[HSE06] NaLiCdSnTe4 (space group I-4): ΔEf = -0.66 eV per atom
[PBEsol] In2GaPSb2 (space group P-4m2): ΔEf = -0.10 eV per atom